Simulation summary

1. C5H12CuIN2S (space group No. 2): r²SCAN+rVV10 average Bader charge of N -1.23 e, average Bader charge of H 0.08 e, average Bader charge of Cu 0.59 e, average Bader charge of C 0.29 e, average Bader charge of S 0.10 e, average Bader charge of I -0.63 e
2. CoNi6Rh (space group No. 123): DFT (r2SCAN) average Bader charge of Co 0.23 e, average Bader charge of Ni 0.02 e, average Bader charge of Rh -0.33 e
3. AtCa2LiO6 (space group No. 148): DFT (r2SCAN) average Bader charge of Li 0.92 e, average Bader charge of Ca 1.63 e, average Bader charge of At 3.31 e, average Bader charge of O -1.25 e
4. PdCuGa6 (space group C2/m): DFT (r2SCAN) average Bader charge of Pd -0.76 e, average Bader charge of Cu -0.16 e, average Bader charge of Ga 0.15 e